compound	system	functional	remark	result
a single Sb adatom at a close-packed step of Rh(100)	-	PBEsol	-	energy at the lower step edge relative to the terrace -0.227 eV
anion-substituted WZ Zn0.67Mg0.33O ([S] = 2.08% of anions)	0 GPa, one Zn32Mg16O47S quasirandom supercell, lowest of the unconstrained ferroelectric switching paths found, 48 formula units	HSE06 on r2SCAN+rVV10 geometries	not checked against measurements; its saddle is one of uniform reversal	ferroelectric switching barrier 81.2 meV per formula unit